First-principles data

compound, space group, system, functional, result
K2LiAgBr2Cl2, Pmm2, -, HSE, computed minimum direct energy gap 4.466 eV; median optical transition energy 10.06 eV
cubic VFe2Al, Fm-3m, -, PET-OMat-S (machine-learned potential), volume per atom 11.6 Å^3/atom
monoclinic SnMoS3Se, C2/m, -, r2SCAN+D3(BJ), volume per atom 21.3 Å^3/atom
rhombohedral Rh2Ag3, R-3m, at a pressure of 4 GPa, PET-OMAD-S (machine-learned potential), volume per atom 14.9 Å^3/atom